## silicon (100) surface (2×1) whose dimers each carry one hydrogen atom and one OH group, with all the groups on the same side of the row, Cl atom (in a molecule with no bond to the surface; bonded to 3 F) of intact adsorbed ClF3, coverage = 0.85/nm2
r²SCAN on r²SCAN+rVV10 geometries results
remark: the surface is metastable, as it has a lower form; at best metastable, as a reacted form is lower
ground-state QTAIM charge of Cl: 1.23 e

## hydroxylated m-HfO<sub>2</sub>(001) slab with 7.6 bridge-bonded OH per nm² of surface, Cl atom (bonded to Cl) of intact adsorbed Cl2, coverage = 0.95/nm2
r²SCAN on r²SCAN+rVV10 geometries results
remark: less sure, as electrons probably drifted into a level that the hole pulls down
final-state Bader charge of Cl, including the core-hole charge: 0.32 e
screening electrons gained by the adsorbate with the core hole (Bader count, which overstates charge transfer): 0.46

## hydroxylated (0001) surface of wurtzite ZnO with 5.6 bridging OH groups per nm², Cl atom (bonded to Cl) of intact adsorbed Cl2, coverage = 0.92/nm2
r²SCAN on r²SCAN+rVV10 geometries results
remark: the slab has an unscreened polarization field; partly dissociated, with a bond stretched by over 18%; at best metastable, as a reacted form is lower; a bond of the surface opens
ground-state QTAIM charge of Cl: -0.46 e

## Cl:Si<sub>0.5</sub>Ge<sub>0.5</sub>(100)-(2×1) with both atoms of every dimer singly Cl-terminated, surface Cl atom (bonded to Ge, and to Al of the adsorbate; 0.1 Å above the adsorbate-free surface's top heavy atom) beside reacted AlMe2Cl (split into CH3AlCl2 (with Cl from the slab, on Cl) and CH3 (on Si)), coverage = 0.82/nm2
r²SCAN on r²SCAN+rVV10 geometries results
remark: one random arrangement of the alloy; other products may be lower
ground-state QTAIM charge of Cl: -0.63 e
final-state Bader charge of Cl, including the core-hole charge: -0.01 e

## bare Cu(111) slab, Cl atom (in Cl4Ta; bonded to Ta, and to Cu of the surface; one of 3 alike) of the adsorbed product of the step TaCl5 → TaCl4* + Cl*, coverage = 1.14/nm2
r²SCAN on r²SCAN+rVV10 geometries results
remark: the product may have lower forms
ground-state QTAIM charge of Cl: -0.56 e
final-state Bader charge of Cl, including the core-hole charge: -0.02 e
screening electrons gained by the adsorbate with the core hole (Bader count, which overstates charge transfer): 0.73
CLS_max − CLS_min for Cl 2p3/2 over like atoms (initial state): 0.05 eV

## germanium (100) surface (2×1) whose dimers each carry one hydrogen atom and one OH group, with all the groups on the same side of the row, Cl atom (bonded to Ge of the surface) of reacted BCl3 (split into BCl2HO (with OH from the slab, with no bond to the surface) and Cl (on Ge)), coverage = 0.78/nm2
r²SCAN on r²SCAN+rVV10 geometries results
remark: other products may be lower
ground-state QTAIM charge of Cl: -0.56 e
final-state Bader charge of Cl, including the core-hole charge: 0.07 e
screening electrons gained by the adsorbate with the core hole (Bader count, which overstates charge transfer): 0.34